Calculated properties

CuFeO(OH)2F (space group P1), element: Fe | r²SCAN+U+V (U and V by linear response) | largest moment of an atom by r2SCAN+U+V: 4.01 μB
Mn5Fe2S8 (space group Cm), element: Fe | r²SCAN+U+V (U and V by linear response) | largest moment of an atom by r2SCAN+U+V: 4.39 μB
Cs2KAgF6 (space group Fm-3m), element: Ag | r²SCAN+U+V (U and V by linear response) | largest moment of an atom by r2SCAN+U+V: 0.96 μB
Cu2O(NO3)F (space group Fdd2), element: Cu | r²SCAN+U+V (U and V by linear response) | largest moment of an atom by r2SCAN+U+V: 0.76 μB
MnFeF5 (space group C2/c), element: Mn | r²SCAN+U+V (U and V by linear response) | largest moment of an atom by r2SCAN+U+V: 4.18 μB
Cr3S4 (space group I41/amd), element: Cr | r²SCAN+U+V (U and V by linear response) | largest moment of an atom by r2SCAN+U+V: 3.43 μB